Computed values

carbon in Immm, #71 / r2SCAN+rVV10 / convex hull distance ΔE$_{hull}$: 426 meV per atom / crystal binding energy relative to isolated atoms: 7.28 eV/atom / theoretical density: 1.95 g/cm^3; vs experiment: density 2.25 g/cm³ (3D-polymerized body-centred orthorhombic, phase C, polycrystal, quenched from 13 GPa, 670 K, direct density measurement); C (diamond, Fd-3m): cohesive energy 7.4 eV per atom
Ac$_3$LaN$_4$ in Cmmm, #65 / r²SCAN / ε′(633 nm): 6.2 / dielectric loss factor ε″ at 633 nm wavelength: 3.3
Ga$_5$ZnAg$_4$ in C2/m, #12 / r²SCAN / nearest-neighbour Ga–Ga distance: 2.61 Å / nearest-neighbour bond length d(Ag–Ga): 2.65 Å / nearest-neighbour bond length d(Zn–Ga): 2.68 Å
AgCsTe in P$\bar{6}$m2, #187 / HSE06 / computed E$_g$^dir: 1.50 eV / computed band gap with SOC: 1.19 eV / computed direct band gap with SOC: 1.31 eV